DFT results

Ir3NiB3 [R-3], Se substituting for B, 8.33% Se
functional: r2SCAN
D(E) averaged from about 0.4 eV below to about 0.4 eV above E_F: 0.374 states/eV per atom

monoclinic BBa2Pd6Sb [C2/m], V_Ba^{0} center, 30-atom cell
functional: PBEsol
D(E) averaged from about 0.4 eV below to about 0.4 eV above E_F: 0.504 states/eV per atom

orthorhombic Cl5CsFTcTl [Imm2]
functional: PBEsol
atomic volume: 25.9 A^3/atom

tetragonal AgK2Li3O8V2 [P-4]
functional: MACE-MPA-0+D3(BJ) (machine-learned potential)
arithmetic mean of the Voigt and Reuss shear moduli: 26.27 GPa
E_Hill: 68.40 GPa
highest Gamma-point phonon wavenumber of the calculated cell: 842.2 cm⁻¹
mixing energy relative to KAg2VO4 and KLi2VO4 in the I-42m structure: 0.048 meV atom⁻¹
Poisson's ratio ν_H in the Hill approximation: 0.302
longitudinal wave velocity of the polycrystalline aggregate: 5.198 km s⁻¹